NbCo2Ir (Cmcm); r2SCAN meta-GGA; N(EF): 0.51 per eV per atom
Ti3MnPd12 (P4/mmm); r2SCAN meta-GGA; magnetic moment: 0.28 Bohr magnetons per atom
Fe2Ir9Zn (P4/mmm); r2SCAN meta-GGA; modulus of the Fe atomic spin moment with SO coupling: 3.16 Bohr magnetons
La6SbTe3S2 (C2/m); r2SCAN+rVV10; antimony electric field gradient (Vzz): 0.86 ×10²¹ V/m²; EFG asymmetry parameter η at the Sb site: 0.64; Sb NQCC (absolute value): 11.3 MHz; maximum antimony nuclear quadrupole resonance (NQR) frequency: 3.18 MHz; sulfur electric field gradient (Vzz): 0.32 ×10²¹ V/m²; EFG asymmetry parameter η at the S site: 0.48
YAg2Al5 (Immm); r2SCAN meta-GGA; PDOS(EF) of yttrium 4d orbitals per eV per atom of Y: 0.49; PDOS(EF) of silver 4d orbitals per eV per atom of Ag: 0.043; PDOS(EF) of aluminum 3p orbitals per eV per atom of Al: 0.20
Sc2PdSn2 (C2/m); r2SCAN meta-GGA; cell volume per atom: 21.7 Å³/atom
BaCaAsCl (R3m); r2SCAN+rVV10; E_form: -1.96 eV per atom
BaIr2Ge2 (Fddd); r2SCAN meta-GGA; number of 5p electrons per barium atom in filled states: 6.0; occupied Ba 5p band center relative to the Fermi level: -13.78 eV; number of 5d electrons per iridium atom in filled states: 8.2; occupied Ir 5d band center relative to the Fermi level: -3.39 eV; number of 4s electrons per germanium atom in filled states: 1.5; occupied Ge 4s band center relative to the Fermi level: -9.61 eV
Ti5TaFe6 (Cmmm); r2SCAN meta-GGA; magnetic moment: 0.10 Bohr magnetons per atom
Ca3MgIn2 (P4/mmm); r2SCAN meta-GGA; interband contribution to ε2 at 0.5 eV: 50; interband contribution to ε2 at 0.75 eV: 23; interband contribution to ε2 at 1 eV: 21; interband contribution to ε2 at 1.25 eV: 15; interband contribution to ε2 at 1.5 eV: 11; interband contribution to ε2 at 2 eV: 12
Sc8PtGa2 (C2/m); r2SCAN meta-GGA; worst-axis ρ0λ: 40.4 ×10⁻¹⁶ Ω m²
CaLa2CoO6 (P-1); r2SCAN+U shifted to the HSE06 gap; long-wavelength refractive index: 2.26; ε_inf: 5.13; RI at 589 nm: 2.38; long-wavelength birefringence: 0.054; birefringence at 589 nm: 0.060; V-number: 13
SrMgRh (P-62m); r2SCAN meta-GGA; worst-axis ρ0λ: 26.9 ×10⁻¹⁶ Ω m²
luzonite-type In0.25Ga0.75N; r2SCAN meta-GGA; average Bader volume of In: 14.3 Å^3; average Bader volume of Ga: 9.6 Å^3; average Bader volume of N: 13.9 Å^3
FeNi14Al (Amm2); r2SCAN meta-GGA; saturation magnetic polarisation Js: 0.81 T; electron spin polarisation at εF: -66 %
TaCoP (P21/m); r2SCAN meta-GGA; saturation magnetic polarisation Js: 0.038 T; electron spin polarisation at εF: 5 %
RhIr2Ga3 (P4/mmm); r2SCAN meta-GGA; interband contribution to ε2 at 3 eV: 13; interband contribution to ε2 at 5 eV: 6.0
K2Ge(OH)6 (R-3); r2SCAN meta-GGA; Ge NQCC (absolute value): 5.89 MHz; maximum germanium nuclear quadrupole resonance (NQR) frequency: 0.981 MHz; oxygen electric field gradient (Vzz): 11.6 ×10²¹ V/m²; EFG asymmetry parameter η at the O site: 0.90; O NQCC (absolute value): 7.17 MHz; maximum oxygen nuclear quadrupole resonance (NQR) frequency: 1.93 MHz
Pb5Bi2Po2S6 (P-3m1); r2SCAN+rVV10; E_form: -0.53 eV per atom
SrLaIn (Pnma); r2SCAN meta-GGA; La NQCC (absolute value): 16.2 MHz; maximum lanthanum nuclear quadrupole resonance (NQR) frequency: 3.44 MHz; indium electric field gradient (Vzz): 2.83 ×10²¹ V/m²; EFG asymmetry parameter η at the In site: 0.16; In NQCC (absolute value): 52.7 MHz; maximum indium nuclear quadrupole resonance (NQR) frequency: 8.77 MHz
La2NiAu3Sn4 (P-4m2); r2SCAN meta-GGA; ωp: 4.34 eV; Fermi-surface rms average of vF: 6.09 ×10⁵ m/s; ρ0λ product: 17.1 ×10⁻¹⁶ Ω m²; min. plasma freq.: 3.25 eV; Drude plasma energy (maximum over directions): 4.79 eV; best-axis ρλ: 13.9 ×10⁻¹⁶ Ω m²
MnFePt4Ga2 (P4/mmm); r2SCAN meta-GGA; magnetic moment at the Mn site: 3.97 Bohr magnetons; magnetic moment at the Fe site: 3.27 Bohr magnetons; magnetic moment at the Pt site: 0.19 Bohr magnetons
Ba4Pd3Zn (Pmm2); r2SCAN meta-GGA; N(EF): 0.57 per eV per atom
Ba2Pd6SnAs (R-3m); r2SCAN meta-GGA; cell volume per atom: 23.0 Å³/atom